Calculated properties

[r2SCAN] H_i in a-In-Ga-Zn-O (In:Ga:Zn = 3:1:1), simulation cell of 168 atoms, sample ID 5 (remark: a learned potential made the glass; not checked against measurements): mean energy over all O sites, relative to the most stable form found (charge +1) = 0.77 eV, standard deviation of the energy over all O sites (charge +1) = 0.36 eV
[r2SCAN] an O vacancy in amorphous In-Zn oxide (In:Zn = 1:3), 153-atom sample no. 1 (remark: a learned potential made the glass; not checked against measurements): mean energy over all O sites, relative to the most stable form found (charge +2, each only locally relaxed) = 1.02 eV, standard deviation of the energy over all O sites (charge +2, each only locally relaxed) = 0.52 eV